DFT results

## (11-20) rhombohedral cadmium cyanamide surface (space group R-3m, #166), film 8.8 angstroms in thickness
sX-LDA results
electron affinity (EA): 2.80 eV

## (110) tetragonal Sc3Pd2 surface (space group P4/mmm, #123), film 9.2 angstroms in thickness
r2SCAN meta-GGA results
surface energy: 1.19 J/m²